Computed values

We ran r2SCAN+U+rVV10 on Cu2Ge3O8 (#12) and found that its mean atomic volume is 10 Å³ per atom. When full-Heusler Ru2TiSi is calculated with r2SCAN, the bulk modulus B0 is 266 GPa. We ran r2SCANh on Cu16ZnGa15Se16S15I (P1) (no spin) and found that its crystallographic density Dx is 5.08 g/cm^3. We ran r2SCAN on NaGaGeO4 (#33) and found that its magnetization M is 0.0 μ_B/atom.